DFT results

According to B2GP-PLYP-D3(BJ)//ωB97X-D3(BJ), gaseous ZnEt(OMe) (name: ethyl(methoxo)zinc) (remark: not checked against measurements; the ion is at best metastable) has an adiabatic electron affinity of -0.16 eV and an anion vertical detachment energy of 0.68 eV.

According to r2SCAN-D4//ωB97X-D3(BJ), gaseous Si(iPr)Cl3 (name: trichloro(isopropyl)silane) (remark: this method's mean absolute error is over its lab check's limit) has an adiabatic electron affinity of 0.45 eV.

At the B2GP-PLYP-D3(BJ)//ωB97X-D3(BJ) level, gaseous Hf(NMe2)3 (name: tris(dimethylamido)hafnium) (remark: not checked against measurements; more diffuse functions might bind the anion more) shows an adiabatic electron affinity of 0.21 eV and an anion vertical detachment energy of 0.25 eV.

At the B2GP-PLYP-D3(BJ)//ωB97X-D3(BJ) level, gaseous Ti(C5Me5)(OMe) (name: methoxo(pentamethylcyclopentadienyl)titanium) (remark: not checked against measurements; a ground state's spin is unsure; spin-contaminated; an electronic state is unsure; more diffuse functions might bind the anion more) shows an adiabatic electron affinity of -0.08 eV and an anion vertical detachment energy of -0.09 eV.

According to ωB97M-V//ωB97X-D3(BJ), gaseous Rh(MeCp)2 (name: bis(methylcyclopentadienyl)rhodium) (remark: not checked against measurements; a ground state's spin is unsure) has an adiabatic electron affinity of 0.21 eV and an anion vertical detachment energy of 0.92 eV.

At the B2GP-PLYP-D3(BJ)//ωB97X-D3(BJ) level, gaseous SeOF (name: fluorooxoselenium) shows an adiabatic electron affinity of 1.74 eV.

According to B2GP-PLYP-D3(BJ)//ωB97X-D3(BJ), gaseous NHiPr (name: isopropylaminyl radical) has an adiabatic electron affinity of 0.69 eV.

At the PBE0-D3(BJ)//ωB97X-D3(BJ) level, gaseous Si(NMe2) (name: (dimethylamido)silicon) (remark: not checked against measurements; a ground state's spin is unsure) shows an adiabatic electron affinity of 0.23 eV and an anion vertical detachment energy of 0.41 eV.

According to r2SCAN-D4//ωB97X-D3(BJ), gaseous Co(CO)2 (name: dicarbonylcobalt) (remark: not checked against measurements; the double hybrid and the other functionals disagree; a ground state's spin is unsure) has an adiabatic electron affinity of 1.04 eV and an anion vertical detachment energy of 1.09 eV.

According to r2SCAN-D4//ωB97X-D3(BJ), gaseous SnH2Et2 (name: diethyldihydridotin) (remark: not checked against measurements; the ion is at best metastable) has an adiabatic electron affinity of -0.43 eV and an anion vertical detachment energy of 0.99 eV.

According to ωB97M-V//ωB97X-D3(BJ), gaseous PH(OiPr) (name: hydrido(isopropoxo)phosphorus) (remark: not checked against measurements) has an adiabatic electron affinity of 0.84 eV.

At the r2SCAN-D4//ωB97X-D3(BJ) level, gaseous Cu(acac)(N2) (name: (acetylacetonato)(dinitrogen)copper) (remark: not checked against measurements; the ion is at best metastable) shows an adiabatic electron affinity of -0.04 eV and an anion vertical detachment energy of 0.55 eV.

At the B2GP-PLYP-D3(BJ)//ωB97X-D3(BJ) level, gaseous ZnMe(OSiMe3) (name: methyl(trimethylsiloxo)zinc) (remark: not checked against measurements; the ion is at best metastable) shows an adiabatic electron affinity of -0.10 eV and an anion vertical detachment energy of 1.06 eV.

According to ωB97M-V//ωB97X-D3(BJ), gaseous Mo(CO)2 (name: dicarbonylmolybdenum) (remark: not checked against measurements; unsure, as CCSD(T) disagrees; a ground state's spin is unsure) has an adiabatic electron affinity of 1.09 eV.

According to CCSD(T)//ωB97X-D3(BJ), gaseous pyridazine (remark: more diffuse functions might bind the anion more; the ion is at best metastable; a dipole-bound anion wouldn't show in this basis) has an adiabatic electron affinity of -0.07 eV.

At the ωB97M-V//ωB97X-D3(BJ) level, gaseous AlMe2(NEtMe) (name: (ethylmethylamido)dimethylaluminium) (remark: not checked against measurements; the ion is at best metastable) shows an adiabatic electron affinity of -0.31 eV and an anion vertical detachment energy of 0.35 eV.

At the ωB97M-V//ωB97X-D3(BJ) level, gaseous AlMe(PH3) (name: methyl(phosphine)aluminium) (remark: not checked against measurements; more diffuse functions might bind the anion more; the ion is at best metastable) shows an adiabatic electron affinity of -0.10 eV and an anion vertical detachment energy of 0.17 eV.

According to B2GP-PLYP-D3(BJ)//ωB97X-D3(BJ), gaseous Cr(CO)6 (name: hexacarbonylchromium) (remark: not checked against measurements; spin-contaminated) has an adiabatic electron affinity of 0.13 eV and an anion vertical detachment energy of 1.37 eV.

According to CCSD(T)//ωB97X-D3(BJ), gaseous BS (name: boron monosulfide) has an adiabatic electron affinity of 2.32 eV.

At the r2SCAN-D4//ωB97X-D3(BJ) level, gaseous SOCl (name: chlorooxosulfur) (remark: this method's mean absolute error is over its lab check's limit; a ground state's spin is unsure) shows an adiabatic electron affinity of 1.79 eV.

According to B2GP-PLYP-D3(BJ)//ωB97X-D3(BJ), gaseous GaCl2(NHtBu) (name: (tert-butylamido)dichlorogallium) (remark: not checked against measurements) has an adiabatic electron affinity of 1.11 eV and an anion vertical detachment energy of 2.59 eV.

At the r2SCAN-D4//ωB97X-D3(BJ) level, gaseous CF3OO (name: trifluoromethylperoxyl radical) (remark: this method's mean absolute error is over its lab check's limit) shows an adiabatic electron affinity of 2.24 eV.

According to CCSD(T)//ωB97X-D3(BJ), gaseous HCOOMe (name: methyl formate) (remark: not checked against measurements; the ion is at best metastable) has an adiabatic electron affinity (the anion is in loosely held pieces) of -0.16 eV and an anion vertical detachment energy (the anion is in loosely held pieces) of 4.05 eV.

At the ωB97M-V//ωB97X-D3(BJ) level, gaseous SiCl(NEtMe) (name: chloro(ethylmethylamido)silicon) (remark: not checked against measurements) shows an adiabatic electron affinity of 0.13 eV.